Simulation summary

crystal, space group, system, theory, remark, result
wurtzite GaN, P63mc, "As on N's site next to a vacancy of N, net spin 0 μB at charge +3 and 1 μB at charge +2, in a metastable form at charge +2", r2SCAN + one-dimensional multiphonon theory with HSE06 coupling, "one charge is never the lowest (negative U); one charge would lose its carrier to a band; the repulsion is overstated; such values missed their lab check badly, and real capture can be far faster", direct MPE hole capture cross section at 300 K (initial charge +2) 1.6e-23 cm²
transition state of the gas-phase protolysis Mo((CH3)3CN)2(N(CH3)2)2 + N2H4 → Mo((CH3)3CN)2(N(CH3)2)(NH2NH) + HN(CH3)2, -, singlet path, ωB97X-D3(BJ), -, interatomic distance R(Mo-N) of the cleaving bond 2.21 angstrom; MBO(Mo–N) for the breaking bond 0.58; interatomic distance R(H-N) of the cleaving bond 1.31 angstrom; MBO(H–N) for the breaking bond 0.47; Mo···N separation in the nascent bond 2.26 angstrom; forming-bond Mo-N Mayer BO 0.65
bare Ru(0001), -, "band of the C-C stretch of CH bonded to two C and Co (mixed with the bend of CH bonded to two C and Co; the higher in wavenumber of 2 such; 2 modes per cell) at the reacting site after the step CoCp(CO)2 → Co(C5H5)(CO)* + CO*, 1.0 nm² cell", rev-vdW-DF2, not checked against measurements; the product may have lower forms, "integrated IR absorption intensity per cell, polarised along the surface normal 0.0 km/mol"
O vacancy near the interface of nitrided SiO2 on 4H-SiC(11-20), -, "0.6 Å into the amorphous SiO2 from interface 1, at a site bonded to 2 Si", hybrid DFT (HSE06), one site in one model; one charge is only metastable; the defect moves or rebonds away from this site; this method missed its lab check, "0/-2 CTL referenced to the 4H-SiC VBM 4.08 eV; 0/-2 ionization level below the CBM of 4H-SiC -0.94 eV; E_t − E_v (0/-2), a-SiO2 6.62 eV; (0/-2) charge transition level below the CBM of amorphous SiO2 0.86 eV; -1/-2 CTL referenced to the 4H-SiC VBM 3.36 eV; -1/-2 ionization level below the CBM of 4H-SiC -0.23 eV"
subsurface interstitial O beneath the Mo/Si-terminated tetragonal MoSi2(110) surface, -, "1.9 O atoms/nm², most stable site up to 2.15 Å deep", r2SCAN+rVV10 on rescaled rev-vdW-DF2 geometries, the same calculation in rev-vdW-DF2 missed its lab check on pure metals; a host atom moved far off its site, "absorption energy (μ_O = E(H2O) − E(H2), gas-phase references, exothermic negative) 1.42 eV; energy relative to adsorbed O 2.46 eV"
Re_Mo in a-MoN, -, mean over sites, DFT (r2SCAN), a learned potential made the glass, "Re Bader charge 1.10 e; volume assigned to rhenium by Bader partitioning of the charge density 13.5 Å^3; magnetic moment per Re atom 0 μ_B; d_min(Re–X), X = any neighbouring atom 2.02 angstrom"
loss of H⁺ from [Sn(C2H6O7P2)(OH)(H2O)]⁻ to give [Sn(C2H4O7P2)(H2O)2]²⁻ in aqueous solution, -, "ligand, in any protonation state: 1-hydroxyethane-1,1-diphosphonate", LC-ωPBE-D3(BJ)/SMD//B3LYP-D4 with no outer waters and a literature proton hydration energy, the same calculation in ωB97M-V/SMD missed its lab check; the method's mean absolute error on like measurements is 4.1 log units, acid dissociation exponent at 25 °C 9.6
reaction Sc(acac)3* → Sc(acac)2* + acac* on Al/Sc-terminated Al3Sc(111) precovered with 2.5 CH3CH(CH2)CH3 per nm², -, "2.03 nm² cell, acac: acetylacetonate", harmonic transition-state theory on optB88-vdW//rev-vdW-DF2, "the same calculation in rev-vdW-DF2 missed its lab check on clean surfaces' barriers; the layer rearranges into a higher form than its reference, and a lower one may exist; no saddle, and the path may rise further; may be too fast, as any rise to the separated fragments isn't counted", "log₁₀ of the forward rate constant k_f (s⁻¹) at 200 °C -6.8; log₁₀ of the forward rate constant k_f (s⁻¹) at 300 °C -3.2; log₁₀ of the forward rate constant k_f (s⁻¹) at 400 °C -0.7; log10 of the reactive sticking coefficient at 300 °C, neglecting site blocking by the layer -1.9"
"aminated monoclinic HfO2(001), with 3.8 bridging NH2 and 3.8 bridging OH per nm²", -, "surface O atom (bonded to H and 2 Hf; accepting an H bond from O, donating an H bond to O; 0.4 Å below the adsorbate-free surface's top heavy atom) beside reacted hexafluoroacetylacetone (enol) (split into C5HF6O2 (on Hf) and H (on O)), coverage 0.95 per nm²", HSE06 ΔSCF on r2SCAN+rVV10 geometries, "its lab check passed, but had no case like this; the surface is metastable, as it has a lower form; other products may be lower", "O 1s BE (vs. E_vac of the adsorbate-free surface, one-point calibration to experiment) 535.91 eV; ΔE_B(O 1s) relative to the substrate line 1.21 eV"
TiSi, Pnma, "Zn migration by the vacancy mechanism, on Si's site, paired with a vacancy of Si, axes b < c < a", PBEsol on r2SCAN geometries, the same calculation in r2SCAN missed its lab check, diffusion activation energy at constant vacancy concentration 2.96 eV
initially bare Si-Co-Si-trilayer-terminated CoSi2(111) after adsorption of 3.6 S per nm², -, "reaction H2S(g) → S(surface) + H2(g), 1.10 nm² cell", rev-vdW-DF2//r2SCAN+rVV10, "not checked against measurements; a rebuilt layer, which a real surface needn't reach", average ΔE of reaction over the coverage range from zero to the present coverage -1.17 eV
wurtzite AlN, P63mc, "Ir_Al defect, charge -2, spin 1, about C3v symmetry, nucleus: Al with 4 N at 1.87 to 1.90 Å, 5.16 Å from the atom with the most spin, mean of 6 alike", hybrid DFT (HSE06), the isotropic part lacks core polarization, smallest-magnitude principal value of the ²⁷Al hyperfine tensor 1.05 MHz; aluminum-27 A-tensor principal value ranked second by magnitude 1.10 MHz; ²⁷Al principal hyperfine constant A_ii (largest in magnitude) 1.78 MHz
polar orthorhombic Pca21 phase of ZrO2 codoped with nitrogen on 3.12% and hydrogen on 3.12% of the anion sites, -, "stress-free, Zr32O60N2H2 cell, uniform polarization reversal with the polar and spacer layers swapping roles", r2SCAN+rVV10, not checked against measurements, ferroelectric switching barrier 52.5 meV per formula unit; total energy change on polarization reversal with the dopant configuration frozen 37.2 meV per formula unit; P_s = ΔP/2 along the c axis 51.4 μC/cm²
γ-InSe (R3m) with Cl on 2% of the Se sites (3.4×10²⁰ cm⁻³), -, "bulk layered crystal, periodic array of neutral dopants, site beside 3 In (in its layer's upper half, along z), at the undoped r2SCAN+rVV10 lattice, no spin-orbit coupling", r2SCAN on r2SCAN+rVV10 geometries, the same calculation in HSE06 missed its lab check, "Burstein–Moss shift ΔE_BM (undoped host, rigid bands, same electron concentration) 0.831 eV; optical effective mass of the undoped host in the rigid-band approximation at the same electron concentration 0.314 m0; unscreened plasma frequency ħω_p (rigid-band model of the undoped host, same electron density) 1.22 eV"
gas-phase oxidative addition NbCp(CO)3 + H2O → NbHCp(OH)(CO)3, -, -, PW6B95-D3(BJ)//ωB97X-D3(BJ), the same calculation in ωB97M-V missed its lab check on transition metals' reaction enthalpies, enthalpy of reaction at 298 K -65.7 kJ/mol
bare Ir(111), -, "band of the C-H stretch of CH3 bonded to N (the higher in wavenumber of 2 such; 2 modes per cell) at the reacting site after the step SiMe3* → SiMe2* + Me* (earlier: SiMe3(NMe2) dissociates at its bond to NMe2), 1.0 nm² cell", DFT-PBEsol, such values missed their lab check in r2SCAN+rVV10; the product may have lower forms, intensity-weighted band center in the harmonic approximation 2935 1/cm
C on As's site with added H near the interface of Al2O3 on As-terminated In0.5Ga0.5As(001), -, "3.8 Å into the In0.5Ga0.5As from interface 1, the upper As-terminated (001) face of In0.5Ga0.5As against Al2O3", hybrid DFT (HSE06), one site in one model; not checked against measurements, "hydrogen binding energy relative to the interstitial 9.1 Å inside In0.5Ga0.5As, with the Fermi level at the valence band maximum of In0.5Ga0.5As (positive if bound) 1.75 eV; binding energy of H (positive for bound) referenced to the H interstitial 9.1 Å deep in In0.5Ga0.5As, E_F at midgap of In0.5Ga0.5As 1.75 eV; binding energy of H (positive for bound) referenced to the H interstitial 9.1 Å deep in In0.5Ga0.5As, E_F at the conduction-band minimum of In0.5Ga0.5As 1.75 eV"
"SiOCN (amorphous, 11 at% H, model formula Si40O40N18C10H14)", -, "reaction Si-C + H2S → Si-SH + H-C of one molecule with one Si-C bond, at one 1.86 Å bond picked as typical, with the attacked Si bonded to 2 O, 1 N and 1 C, and the leaving C to 2 H and 2 Si at angles of 109°, 110° and 112° to the bond", transition-state theory on r2SCAN+rVV10, not checked against measurements; the glass is a bond-switching model; may be several orders of magnitude too high; no tunnelling or back reaction, intrinsic rate constant at 25 °C with the molecule in place at the bond (log10 of the value in s⁻¹) -42.4; log10 of the number of reactions per bond per second at 25 °C when equilibrated with the gas at 1 bar -42.4
"Si nitride Si-N bond cleavage by HF2⁻ (SiF3-N(SiH3)2 cluster, aqueous phase)", -, "2 further explicit waters, etchant at 1 mol/L, an alternative to the lowest path found, associative path", ωB97M-V/C-PCM//B3LYP-D4, this method missed its lab check; ωB97M-V's Si-N barriers are far below those from measured etch rates, Gibbs free energy barrier at 25 °C (largest rise from the reactants or any preceding minimum) 44.4 kJ/mol
gaseous NiCl2(NHMe2), -, name: dichloro(dimethylamine)nickel, G0W0@ωB97X-D3(BJ)//ωB97X-D3(BJ), not checked against measurements, "BE of occupied level 19 (levels counted from the highest, degeneracies grouped) 14.2 eV; BE of occupied level 20 (levels counted from the highest, degeneracies grouped) 14.3 eV; BE of occupied level 21 (levels counted from the highest, degeneracies grouped) 14.5 eV; BE of occupied level 22 (levels counted from the highest, degeneracies grouped) 14.5 eV; BE of occupied level 23 (levels counted from the highest, degeneracies grouped) 14.5 eV; BE of occupied level 24 (levels counted from the highest, degeneracies grouped) 14.6 eV"
Ni(CH2CHCH2)Cp adsorbed on Al/Ni-terminated NiAl(110) precovered with 5.3 CH3 per nm², -, 0.94 nm² cell, RPBE//rev-vdW-DF2, the same calculation in rev-vdW-DF2 missed its lab check on clean surfaces, "E_f vs. gas-phase Ni(CH2CHCH2)Cp 0.34 eV; change in adsorbate binding energy from the clean surface (positive = weakened, negative = strengthened) 0.16 eV"
MFM capacitor of tetragonal (P4mm) KNbO3 (001) with its TiN(001) top and bottom electrodes shorted, -, "16 cation planes thick, ending in NbO2 below and KO above, rock-salt TiN strained to fit the film, started as one domain, polarized away from the top interface, planes counted from the interface that the polarization points away from", r2SCAN+rVV10, not checked against measurements; the electrode is strained by up to 6.0%, mean cation Bader charge q_Bader in cation plane 7 0.83 e; mean cation Bader charge q_Bader in cation plane 8 2.84 e; mean cation Bader charge q_Bader in cation plane 9 0.83 e; mean cation Bader charge q_Bader in cation plane 10 2.84 e; mean cation Bader charge q_Bader in cation plane 11 0.83 e; mean cation Bader charge q_Bader in cation plane 12 2.84 e
"initially unmodified, bare monoclinic WO3(001) in which 0.9 O per square nanometre have each given way to 2 F", -, "removal of one surface atom as WO2F2(g), 1.08 nm² cell", RPBE//r2SCAN+rVV10, not checked against measurements; an upper bound, "minimum removal energy over the sites sampled, any ligands coming from the surface 1.92 eV"
hydrolytic cleavage of the germanium–silicon bond of the SiGe model compound GeH(SiH3)2-SiH3 by H3O⁺ in aqueous acid, -, "3 further explicit waters, etchant at 1 mol/L, direct path with no adduct", LC-ωPBE-D3(BJ)/SMD//B3LYP-D4, this method missed its lab check; ωB97M-V's barriers for Ge and SiGe are far above those from measured etch rates, "Gibbs free energy barrier at 25 °C (largest rise from the reactants or any preceding minimum) 213.6 kJ/mol; log10 k (Eyring, per bond, k in s⁻¹, 25 °C, 1 M etchant) -24.6"